Calculated properties

compound, space group, method, remark, result
Mo3 N4 W1, "P3̄m1, trigonal", PET-OMat-S (machine-learned potential), -, B0 359 GPa
Al2 As1 Sb1, "R3m, rhombohedral", PBE+D3(BJ), -, B0 61 GPa
Sr2OCl2, Cmmm, SevenNet-0+D3(BJ) (machine-learned potential), -, volume 23.7 A^3/atom
O8 Si3 Sn1, "C2, monoclinic", SevenNet-0 (machine-learned potential), without LO-TO splitting, ω_max(Γ) 1144 cm^-1